DFT results

crystal & case & method & remark & gas-phase ΔE$_{el}$ part of the activation Gibbs energy at 25 °C [kJ mol⁻¹] & continuum solvation correction ΔΔG_solv to the free-energy barrier at 25 °C [kJ mol⁻¹] & ZPE correction to the activation free energy at 25 °C [kJ mol⁻¹] & thermal enthalpy contribution to ΔG‡ at 25 °C [kJ mol⁻¹] & contribution of the entropy of activation to ΔG‡ at 25 °C (−TΔS‡) [kJ mol⁻¹] \\
\hline
aqueous oxidation of the Si-Si bond of SiH(GeH3)(SiH3)-SiH3 (a cluster model of SiGe) by peracetic acid & etchant conc. 1 M, single-step oxidation, 3 added explicit H₂O & ωB97M-V/SMD//B3LYP-D4 & this method missed its lab check & 103.3 & -45.6 & 0.5 & -1.6 & 57.6 \\
the aqueous cleavage of the Si-C bond of Si(OH)3-CH2SiH3 (a cluster model of SiC or SiCO) by HF & no further explicit waters, etchant at 1 mol/L, associative path & ωB97M-V/SMD//B3LYP-D4 & this method missed its lab check & 113.6 & 4.3 & 3.4 & -5.4 & 40.3 \\
aqueous cleavage of the Zn-O bond of Zn(OH)(H2O)2-OZn(OH)(H2O)2 (a cluster model of an oxide of In, Ga, Zn or Sn, such as IGZO or ITO) by acetic acid & pathway with the entering group first bound to the metal, at 1 M etchant with 3 more explicit waters & ωB97M-V/SMD//B3LYP-D4 & this method missed its lab check; the metal has fewer neighbors than in many solids, so may react far more easily than its film; the metal may hold too few waters; ωB97M-V's barriers on metals are below measured ones; forms with a further bridge, which can be much lower, were left out & 30.6 & 0.5 & -2.0 & -2.0 & 3.1 \\
the aqueous cleavage of the Si-O bond of SiF3-OSi(NH2)3 (a cluster model of silicon oxynitride) by HF & 3 further explicit waters, etchant at 1 mol/L, associative path & ωB97M-V/SMD//B3LYP-D4 & this method missed its lab check & 108.7 & -78.0 & -5.5 & -6.8 & 15.3 \\
splitting of the Si–N linkage of Si(OSiH$_{3}$)$_{3}$-NHSiH$_{3}$ (a molecular model of silicon oxynitride) by a molecule of H$_{3}$PO$_{4}$ in aqueous media & plus 3 explicit H2O, etchant conc. 1 M, proceeding associatively & ωB97M-V/SMD//B3LYP-D4 & this method missed its lab check; ωB97M-V's Si-N barriers are far below those from measured etch rates & -78.7 & 50.4 & 16.7 & -5.2 & 73.2 \\
aqueous cleavage of the Al-O bond of [C2H8AlO8]⁺ (SMILES O=C1[O][Al+:1](<-[OH2])(<-[OH2])(<-[OH2])(<-[OH2:2])[O]C1=O, between its mapped atoms) by water & pure water, 3 explicit water molecules added, exchange of coordinated water with solvent & ωB97M-V/SMD//B3LYP-D4 & this method missed its lab check; ωB97M-V's barriers on metals are below measured ones & 37.2 & 14.2 & -9.4 & 2.0 & -6.2 \\
In–N bond cleavage in InCl$_{2}$(H$_{2}$O)-NH$_{2}$ (a cluster model of InN) by HCl in aqueous solution & route starting with metal binding of the new group, in 1 M pre-associated etchant with 3 extra explicit solvent waters & ωB97M-V/SMD//B3LYP-D4 & this method missed its lab check; the metal has fewer neighbors than in many solids, so may react far more easily than its film; the metal may hold too few waters; ωB97M-V's barriers on metals are below measured ones & 31.3 & 22.9 & -5.2 & -0.5 & 1.0 \\
aqueous cleavage of the Si-O bond of Si(OSi(OH)3)2F-OSi(OH)3 (a cluster model of SiO2) by HF with H3O⁺ & 3 extra explicit H2O, [preassociated etchant] = 1 M, associative mechanism & ωB97M-V/SMD//B3LYP-D4 & this method missed its lab check & -51.1 & 35.6 & 18.4 & -5.0 & 69.9 \\
hydrolysis of the Si-Si bond in Si(OH)$_{3}$-SiH$_{3}$ (a cluster model of silicon) in aqueous solution & associative pathway in pure water, 3 extra explicit H2O & ωB97M-V/SMD//B3LYP-D4 & this method missed its lab check & 62.5 & -18.0 & 6.9 & -3.4 & 49.5 \\
the aqueous cleavage of the Si-H bond of Si(OSiH3)3-H (a cluster model of silicon's native oxide) by OH⁻ with N(CH3)4⁺ & 3 further explicit waters, etchant at 1 mol/L, its parts already together, associative path & ωB97M-V/SMD//B3LYP-D4 & this method missed its lab check & 99.2 & -31.2 & -16.9 & 1.4 & -4.1 \\
Si–N bond-breaking reaction between HF and Si(NH$_{2}$)$_{2}$F-NHSiH$_{3}$ (silicon nitride in the cluster approximation) under aqueous conditions & no further explicit waters, etchant at 1 mol/L, associative path & ωB97M-V/SMD//B3LYP-D4 & this method missed its lab check; probably overstates the barrier, as another protonated group would leave first; ωB97M-V's Si-N barriers are far below those from measured etch rates & 114.1 & 26.8 & -13.2 & 0.5 & -2.2 \\
water-induced Si–O bond rupture facilitated by aqueous H$_{2}$SO$_{4}$ in the organosilicate low-k model compound Si(CH$_{3}$)$_{3}$-OSiH$_{3}$ & 3 extra explicit H2O, [preassociated etchant] = 1 M, associative mechanism & ωB97M-V/SMD//B3LYP-D4 & this method missed its lab check & 6.3 & 25.4 & 4.4 & 2.1 & 49.1 \\